First-principles data

1. amorphous InGaZnO₄, O atom (neighbours Zn at 1.92 Å (which has 4 O), In at 2.09 Å (5 O), In at 2.13 Å (5 O); 2.6 Å from the defect) at an O vacancy (charge +1; the missing O was bonded to 2 In, 1 Ga and 1 Zn; nearest metals In at 1.8 Å, In at 2.1 Å, Ga at 2.1 Å, Zn at 2.7 Å and In at 3.1 Å): DFT-r2SCAN (remark: not checked against measurements; a learned potential made the glass) isotropic ¹⁷O hyperfine coupling -81.0 MHz, principal ¹⁷O hyperfine value (smallest in size) -71.0 MHz, principal ¹⁷O hyperfine value (middle in size) -72.0 MHz, principal ¹⁷O hyperfine value (largest in size) -100 MHz